Simulation summary

compound, case, theory, largest F–Zr–O bond angle [degrees]
gaseous ZrF4(OH2), name: aquatetrafluorozirconium, ωB97X-D3(BJ), 172